DFT results

| compound | system | method | remark | E(pre-reaction complex) − E(empty glass) − E(free molecule) [eV] |
|---|---|---|---|---|
| amorphous As2Se3 | reaction As-As + HCl → As-Cl + H-As of one molecule with one As-As bond, at one 2.5 Å bond picked as typical, with the attacked As bonded to 2 Se and 1 As, and the leaving As to 2 Se and 1 As at angles of 89° and 101° to the bond | rev-vdW-DF2 on r²SCAN+rVV10 geometries | not checked against measurements; a learned potential made the glass | 0.15 |
| phosphosilicate glass (PSG) with P:Si = 1:8 (Si32P4O74 model) | reaction P=O + HCl → P(Cl)-OH of one molecule with one P=O bond, attack on P at one representative 1.45 Å double bond whose O is attached to 1 P, with P–O distances of 1.45, 1.57, 1.58 and 1.58 Å around the attacked atom | PBE0-D3(BJ) on r²SCAN+rVV10 geometries | not checked against measurements; the glass is a bond-switching model | -0.16 |